Calculated properties

Calculations on CsMn2PuCl8 in R-3 with r2SCAN+U yield a formation energy of -2.0 eV per atom.
Calculations on K₂ThCl₆ in P2₁/c, no. 14 with r2SCAN+rVV10 yield a formation energy of -2.5 eV per atom.
Calculations on Sc₆PdSn₂ in P-62m, no. 189 with r²SCAN yield a formation energy of -0.6 eV per atom.
With r²SCAN, we obtain for Hf₄GaAl in P4/mcc, no. 124 a formation energy of -0.4 eV per atom.
Calculations on K7O2ICl2 in I4/mmm with r2SCAN+rVV10 yield a formation energy of -1.6 eV per atom.
With r²SCAN, we obtain for NbNi₄Au in F-43m, no. 216 a formation energy of -0.2 eV per atom.
Calculations on Fe₂Nb₂O₇ in C2/m, no. 12 with r2SCAN+U yield a formation energy of -2.4 eV per atom.
Calculations on BaAg2IrBr8 in P-1 with r2SCAN+rVV10 yield a formation energy of -0.9 eV per atom.
Calculations on NbIrAl in P-62m, no. 189 with r²SCAN yield a formation energy of -0.7 eV per atom.
With r²SCAN, we obtain for Sc₂Ni₄Pd₂B in P4/mmm, no. 123 a formation energy of -0.6 eV per atom.
Calculations on BaAu₆Ge₄ in P1, no. 1 with r²SCAN yield a formation energy of -0.2 eV per atom.
Calculations on double perovskite Cs₂AgScBr₆ with r2SCAN+rVV10 yield a formation energy of -1.8 eV per atom.